First-principles data

orthorhombic SnSe (Pnma), freestanding sheet, 4 layers thick by rev-vdW-DF2 (remark: doubtful) → cleavage energy 0.47 J m⁻²